At the PBEsol level, L10 FeNi2Ga (I4/mmm) shows a D(E) averaged from about 0.2 eV below to about 0.2 eV above EF of 0.810 states/eV per atom, an average Fermi velocity of 2.890 10⁵ m/s, a near-EF spin polarization of -55.12 %, a largest local spin magnetic moment μ_spin of 2.568 μB, a magnetocrystalline anisotropy energy (positive for an easy axis) of 0.020 meV atom⁻¹ and a K_MCA (> 0 for an easy axis) of 0.282 MJ/m³.
According to optB88-vdW, NbS (P-6m2) (+0.75% biaxial strain in the (0001) plane) has a D(E) averaged from about 0.2 eV below to about 0.2 eV above EF of 0.662 states/eV per atom, an average Fermi velocity of 5.324 10⁵ m/s, a strain energy per atom of 1.749 meV atom⁻¹ and an average in-plane normal stress (+ tensile, − compressive) of 2.159 GPa.
According to SCAN, Ti₂Co₃Ir (R-3m) has a D(E) averaged from about 0.2 eV below to about 0.2 eV above EF of 1.307 states/eV per atom.
At the LAK level, HfPdSb (P-62m) (+1% isotropic strain within the (0001) plane) shows a D(E) averaged from about 0.2 eV below to about 0.2 eV above EF of 0.730 states/eV per atom.